First-principles data

compound  case  method  remark  log10(k_max / s⁻¹) at 300 °C in 100 Pa N2, with k_max an upper bound on the rate constant
the gas-phase reaction Ir(EtCp)(cod) → Ir(cod) + EtCp  cod: 1,5-cyclooctadiene  a collision-limit estimate on r2SCAN-D4//PBE0-D3(BJ) with Lindemann falloff  not checked against measurements  -19.3
gas-phase reaction PhMe → cyclo[CCHCHCHCHCH] + CH3  -  a collision-limit estimate on ωB97M-V//PBE0-D3(BJ) with Lindemann falloff  not checked against measurements  -21.5
gas-phase reaction TiF4 → TiF3 + F  -  a collision-limit estimate on ωB97M-V//PBE0-D3(BJ) with Lindemann falloff  not checked against measurements  -32.2
gas-phase reaction Ni(Me-amd)2 → Ni(CH3NC(CH3)NCH2) + HMe-amd  HMe-amd: N,N'-dimethylacetamidine, Me-amd: N,N'-dimethylacetamidinate  transition-state theory on CCSD(T)//PBE0-D3(BJ) with Lindemann falloff  the same calculation in ωB97M-V missed its lab check on main-group rates; the saddle lies below the separated products; the program warned about an electronic state; a large T1 diagnostic; a ground state's spin is unsure; a bond opens before this saddle, over an unknown barrier  -5.6
the gas-phase reaction Mo(CH2CHCH2)Cp(CO)2 → Mo(CH2CHCH2)Cp(CO) + CO  -  a collision-limit estimate on ωB97M-V//PBE0-D3(BJ) with Lindemann falloff  not checked against measurements; a ground state's spin is unsure  1.5
gas-phase reaction SiI2(CH3)2 → SiI2CH3 + CH3  -  a collision-limit estimate on ωB97M-V//PBE0-D3(BJ) with Lindemann falloff  not checked against measurements  -15.4
gas-phase reaction Mo(C6H6)(CO)3 → Mo(CO)3 + C6H6  -  a collision-limit estimate on ωB97M(2)//PBE0-D3(BJ) with Lindemann falloff  not checked against measurements  -8.0
gas-phase reaction AlH2Cp → AlH2 + Cp  -  a collision-limit estimate on r2SCAN-D4//PBE0-D3(BJ) with Lindemann falloff  not checked against measurements  -10.6